DFT results

Formula & Symmetry & System & Theory & Remark & Formation energy [eV] \\
\hline
TaNbSn & I4mm & neutral Nb-on-Ta antisite defect, 27-atom cell, μ_i = μ_i(pure element) & BLYP & doubtful: it includes the strain energy of another functional's geometry & -0.21 \\